Q: What does HSE06-D3(BJ)//r²SCAN+rVV10 with a ωB97M-V cluster correction give for the reaction N-Ta(NH2)(NMe2)3* + NH3 → N-Ta(NH2)2(NMe2)2* + HNMe2 (co-reactant's ligand exchange; following N-H* + Ta(NMe2)5 → N-Ta(NMe2)4* + HNMe2 and then N-Ta(NMe2)4* + NH3 → N-Ta(NH2)(NMe2)3* + HNMe2; the grafted Ta is bonded to one NH of the surface) on β-Si3N4(0001) with NH2 at 6.0 × 10¹⁴ cm⁻² and NH at 6.0 × 10¹⁴ cm⁻² (lateral cell size 1.50 nm²) (remark: r2SCAN+rVV10 missed its lab check on barriers)?
A: The ΔE‡ relative to the adsorbed reactants is 0.92 eV, the saddle-point energy relative to the reactant asymptote is 0.47 eV, the back-reaction barrier from the surface-bound products is 0.52 eV and the overall barrier for reaction and desorption, taken as the largest uphill energy difference from any earlier to any later state is 0.92 eV.

Task: estimate the r²SCAN+rVV10 result for Mg-Ti co-doped wurtzite GaN with 8.33% Mg and 8.33% Ti on the cation sites ((0001) film, equibiaxial strain 0%, one SQS realization (Ga40Mg4Ti4N48), lowest unconstrained path found for polarization switching in 48 f.u.).
Answer: transition-state volume per cation 23.37 Å³, c/a ratio at the transition state 1.641 and theoretical VBM–CBM gap (at the transition state) 2.11 eV